First-principles data

1. Ge2Si3 (C2/m), (001) face, film thickness: 10.6 Å, termination: H: DFT-LDA electron affinity 3.57 eV
2. CrOCl (Pmmn), neutral interstitial O, 24-atom supercell: r2SCAN meta-GGA net spin moment of the cell 24 μB, largest spin moment on one atom 2.920 μB